Calculated properties

Task: estimate the r2SCAN+rVV10 result for the ZrSiSe (001) (P4/nmm)/KMgH₃ (100) (Pm3̄m) interface.
Answer: minimum atom–atom distance between film and substrate 3.28 Å and interface dipole potential 1.20 eV

Task: estimate the r2SCAN+rVV10 result for Pm-3m Ni3Ge(100) on Cmc21 Gd3GaO6(110).
Answer: minimum atom–atom distance between film and substrate 1.96 Å and interface dipole potential 2.13 eV

Q: What does r2SCAN+rVV10 give for the PrCd (100) (Pm3̄m)/ZrO₂ (100) (P4₂/nmc) interface?
A: The minimum atom–atom distance between film and substrate is 2.44 Å and the interface dipole potential is 0.71 eV.

Task: estimate the r2SCAN+rVV10 result for the Co (110) (Fm3̄m)/SrV₂O₆ (001) (Pnma) interface.
Answer: minimum atom–atom distance between film and substrate 1.87 Å and interface dipole potential -0.04 eV

Q: What does r2SCAN+rVV10 give for the Mn₂Au (001) (I4/mmm)/VN (100) (Fm3̄m) interface?
A: The minimum atom–atom distance between film and substrate is 1.91 Å.

Q: What does r2SCAN+rVV10 give for the Pa (110) (I4/mmm)/MgAl₂O₄ (111) (Fd3̄m) interface?
A: The minimum atom–atom distance between film and substrate is 2.34 Å and the interface dipole potential is 3.50 eV.

Task: estimate the r2SCAN+rVV10 result for the Cu₂CdSnTe₄ (001) (I4̄2m)/SiC (100) (F4̄3m) interface.
Answer: minimum atom–atom distance between film and substrate 2.08 Å and interface dipole potential -1.29 eV

Task: estimate the r2SCAN+rVV10 result for the TaRu (111) (P4/mmm)/PbTiO₃ (100) (P4mm) interface.
Answer: minimum atom–atom distance between film and substrate 2.09 Å and interface dipole potential -0.76 eV

Task: estimate the r2SCAN+rVV10 result for the Bi₂Ir₂O₇ (100) (Fd3̄m)/SiO₂ (001) (P4₁2₁2) interface.
Answer: minimum atom–atom distance between film and substrate 1.60 Å and interface dipole potential -3.10 eV

Task: estimate the r2SCAN+rVV10 result for the Cu₃Al (100) (Pmmn)/TiS₃ (001) (P2₁/m) interface.
Answer: minimum atom–atom distance between film and substrate 2.28 Å and interface dipole potential -0.04 eV

Task: estimate the r2SCAN+rVV10 result for the BN (100) (F4̄3m)/SiO₂ (001) (P4₁2₁2) interface.
Answer: minimum atom–atom distance between film and substrate 1.36 Å and interface dipole potential -1.70 eV

Q: What does r2SCAN+rVV10 give for the TaN (112̄0) (P6̄m2)/Sr₃V₂O₈ (0001) (R3̄m) interface?
A: The minimum atom–atom distance between film and substrate is 2.11 Å and the interface dipole potential is 3.99 eV.

Q: What does r2SCAN+rVV10 give for the Lu (0001) (P6₃/mmc)/BaHfN₂ (001) (P4/nmm) interface?
A: The minimum atom–atom distance between film and substrate is 2.22 Å and the interface dipole potential is 3.29 eV.

Task: estimate the r2SCAN+rVV10 result for the Pt (110) (Fm3̄m)/KTbS₂ (101̄4) (R3̄m) interface.
Answer: minimum atom–atom distance between film and substrate 2.35 Å and interface dipole potential 1.89 eV

Q: What does r2SCAN+rVV10 give for the V₃Sn (100) (Pm3̄n)/Ca₄Bi₂O (001) (I4/mmm) interface?
A: The minimum atom–atom distance between film and substrate is 2.74 Å and the interface dipole potential is -0.36 eV.

Task: estimate the r2SCAN+rVV10 result for the Ti₃Al (101̄0) (P6₃/mmc)/Bi₂Se₃ (0001) (R3̄m) interface.
Answer: minimum atom–atom distance between film and substrate 2.43 Å and interface dipole potential -1.96 eV

Task: estimate the r2SCAN+rVV10 result for the TiO (201̄) (C2/m)/CuAlTe₂ (110) (I4̄2d) interface.
Answer: minimum atom–atom distance between film and substrate 2.59 Å and interface dipole potential -1.66 eV

Q: What does r2SCAN+rVV10 give for the Al (111) (Fm3̄m)/MgF₂ (100) (P4₂/mnm) interface?
A: The minimum atom–atom distance between film and substrate is 2.19 Å and the interface dipole potential is 0.00 eV.

Task: estimate the r2SCAN+rVV10 result for the ZrB₂ (0001) (P6/mmm)/V₂O₅ (001) (P2₁/m) interface.
Answer: minimum atom–atom distance between film and substrate 2.05 Å and interface dipole potential -2.41 eV

Q: What does r2SCAN+rVV10 give for F-43m ZnS(110) on P3221 SiO2(10-10)?
A: The minimum atom–atom distance between film and substrate is 1.88 Å and the interface dipole potential is -2.20 eV.

Task: estimate the r2SCAN+rVV10 result for the Hf₂Te (100) (C2/m)/Pr₂O₂Te (103) (I4/mmm) interface.
Answer: minimum atom–atom distance between film and substrate 2.03 Å and interface dipole potential 1.25 eV

Task: estimate the r2SCAN+rVV10 result for I41/amd Sn(110) on P-4m2 Si3Ge(210) [diamond structure (310)].
Answer: minimum atom–atom distance between film and substrate 2.58 Å and interface dipole potential -0.52 eV

Task: estimate the r2SCAN+rVV10 result for the CuAu₃ (111) (Pm3̄m)/WS₂ (0001) (P6₃/mmc) interface.
Answer: minimum atom–atom distance between film and substrate 2.85 Å and interface dipole potential 0.66 eV

Task: estimate the r2SCAN+rVV10 result for the C (100) (Fd3̄m)/TiO₂ (112) (I4₁/amd) interface.
Answer: minimum atom–atom distance between film and substrate 1.24 Å